Within DFT-HSE06, O-site C in magnesia (Fm$\bar{3}$m) (charge 0, spin 1, about D3d symmetry, nucleus: O with 6 Mg at 2.10 to 2.14 Å, 2.97 Å from the atom with the most spin, mean of 6 alike) is found to have a smallest-magnitude principal value of the ¹⁷O hyperfine tensor of -5.23 MHz, a ¹⁷O principal hyperfine coupling constant (middle by magnitude) of -5.32 MHz, an oxygen-17 hyperfine interaction tensor eigenvalue farthest from zero of -15.2 MHz and a core-polarisation term of the isotropic ¹⁷O HFCC of 2.50 MHz.

Within DFT-HSE06, an interstitial Ti atom in monoclinic hafnium dioxide (charge -1, spin 1/2, about C1 symmetry, nucleus: O with 4 Hf at 2.10 to 2.25 Å, 3.24 Å from the atom with the most spin) is found to have a smallest-magnitude principal value of the ¹⁷O hyperfine tensor of -12.8 MHz, a ¹⁷O principal hyperfine coupling constant (middle by magnitude) of -12.9 MHz, an oxygen-17 hyperfine interaction tensor eigenvalue farthest from zero of -23.6 MHz and a core-polarisation term of the isotropic ¹⁷O HFCC of 2.25 MHz.

Zr-site Fe in monoclinic zirconium oxide (charge 0, spin 2, about C1 symmetry, nucleus: O with 1 Fe at 2.00 Å and 3 Zr at 2.20 to 2.36 Å, 2.0 Å from the atom with the most spin) was studied in DFT-HSE06 (remark: the ground state is unsure), where its smallest-magnitude principal value of the ¹⁷O hyperfine tensor equals 0.84 MHz, its ¹⁷O principal hyperfine coupling constant (middle by magnitude) equals -5.06 MHz, its oxygen-17 hyperfine interaction tensor eigenvalue farthest from zero equals -6.41 MHz and its core-polarisation term of the isotropic ¹⁷O HFCC equals -0.98 MHz.

Al-site P in alpha-aluminium oxide (charge -1, spin 1/2, about C3 symmetry, nucleus: O with 3 Al at 1.78 to 1.88 Å, 2.62 Å from the atom with the most spin, mean of 3 alike) was studied in DFT-HSE06, where its smallest-magnitude principal value of the ¹⁷O hyperfine tensor equals -13.9 MHz, its ¹⁷O principal hyperfine coupling constant (middle by magnitude) equals -14.0 MHz, its oxygen-17 hyperfine interaction tensor eigenvalue farthest from zero equals -26.9 MHz and its core-polarisation term of the isotropic ¹⁷O HFCC equals 3.10 MHz.

Within DFT-HSE06, a missing Si atom in low quartz (silicon dioxide) (charge -1, spin 1/2, about C1 symmetry, nucleus: O with 1 O at 1.44 Å and 1 Si at 1.64 Å, 2.62 Å from the atom with the most spin) (remark: this charge is never the stable one) is found to have a smallest-magnitude principal value of the ¹⁷O hyperfine tensor of -11.0 MHz, a ¹⁷O principal hyperfine coupling constant (middle by magnitude) of -11.3 MHz, an oxygen-17 hyperfine interaction tensor eigenvalue farthest from zero of -36.1 MHz and a core-polarisation term of the isotropic ¹⁷O HFCC of 6.60 MHz.

A hafnium–oxygen divacancy in ordered Hf$_{0.5}$Zr$_{0.5}$O$_{2}$ (Pc) (polar orthorhombic phase, Hf and Zr in alternate (001) planes, charge -1, spin 1/2, on the O site with 2 Hf and 1 Zr at a mean 2.11 Å, about C1 symmetry, nucleus: O with 1 Hf at 2.09 Å and 2 Zr at 2.10 to 2.12 Å, 2.72 Å from the atom with the most spin) was studied in DFT-HSE06 (remark: this charge is never the stable one), where its smallest-magnitude principal value of the ¹⁷O hyperfine tensor equals -1.49 MHz, its ¹⁷O principal hyperfine coupling constant (middle by magnitude) equals -1.74 MHz, its oxygen-17 hyperfine interaction tensor eigenvalue farthest from zero equals -11.7 MHz and its core-polarisation term of the isotropic ¹⁷O HFCC equals 2.63 MHz.

Within DFT-HSE06, O-site N in wurtzite zinc(II) oxide (P6$_{3}$mc) (charge +1, spin 1, about C1 symmetry, nucleus: O with 4 Zn at 1.95 to 1.99 Å, 3.17 Å from the atom with the most spin) (remark: this charge is never the stable one) is found to have a smallest-magnitude principal value of the ¹⁷O hyperfine tensor of 0.69 MHz, a ¹⁷O principal hyperfine coupling constant (middle by magnitude) of 0.87 MHz, an oxygen-17 hyperfine interaction tensor eigenvalue farthest from zero of -9.30 MHz and a core-polarisation term of the isotropic ¹⁷O HFCC of 2.71 MHz.

Within DFT-HSE06, Ti-site Ga in rutile titania (charge +1, spin 1, about Cs symmetry, nucleus: O with 2 Ti at 1.89 to 1.99 Å and 1 Ga at 1.97 Å, 2.77 Å from the atom with the most spin, mean of 2 alike) is found to have a smallest-magnitude principal value of the ¹⁷O hyperfine tensor of -0.06 MHz, a ¹⁷O principal hyperfine coupling constant (middle by magnitude) of -3.85 MHz, an oxygen-17 hyperfine interaction tensor eigenvalue farthest from zero of -5.32 MHz and a core-polarisation term of the isotropic ¹⁷O HFCC of 2.22 MHz.

A native O interstitial in indium gallium zinc oxide (P2/m) (Ga and Zn ordered in rows, charge -1, spin 1/2, about Cs symmetry, nucleus: O with 1 Ga at 1.96 Å and 3 In at 2.12 to 2.34 Å, 4.45 Å from the atom with the most spin) was studied in DFT-HSE06 (remark: this charge is never the stable one; the state is in doubt), where its smallest-magnitude principal value of the ¹⁷O hyperfine tensor equals -15.8 MHz, its ¹⁷O principal hyperfine coupling constant (middle by magnitude) equals -15.9 MHz, its oxygen-17 hyperfine interaction tensor eigenvalue farthest from zero equals -47.5 MHz and its core-polarisation term of the isotropic ¹⁷O HFCC equals 8.68 MHz.

Within DFT-HSE06, a native O interstitial in c-indium sesquioxide (charge +1, spin 1/2, about C1 symmetry, nucleus: O with 1 O at 1.32 Å and 2 In at 2.18 to 2.32 Å, part of the defect and with the most spin) is found to have a smallest-magnitude principal value of the ¹⁷O hyperfine tensor of 47.3 MHz, a ¹⁷O principal hyperfine coupling constant (middle by magnitude) of 50.1 MHz, an oxygen-17 hyperfine interaction tensor eigenvalue farthest from zero of -241 MHz and a core-polarisation term of the isotropic ¹⁷O HFCC of 80.4 MHz.

Within DFT-HSE06, Si on the Hf site in hafnon (hafnium orthosilicate) (charge +1, spin 1/2, about C1 symmetry, nucleus: O with 1 Si at 1.63 Å and 2 Hf at 2.13 to 2.23 Å, 2.67 Å from the atom with the most spin) (remark: a lower, rearranged state exists) is found to have a smallest-magnitude principal value of the ¹⁷O hyperfine tensor of 1.67 MHz, a ¹⁷O principal hyperfine coupling constant (middle by magnitude) of 1.97 MHz, an oxygen-17 hyperfine interaction tensor eigenvalue farthest from zero of -19.9 MHz and a core-polarisation term of the isotropic ¹⁷O HFCC of 5.84 MHz.